First-principles data

Within r2SCAN+rVV10, C4H8N4O2 (P-1) is found to have a mean Bader basin volume (C) of 7.1 Å³, a mean Bader basin volume (H) of 3.2 Å³, a mean Bader basin volume (O) of 17.8 Å³ and a mean Bader basin volume (N) of 16.0 Å³.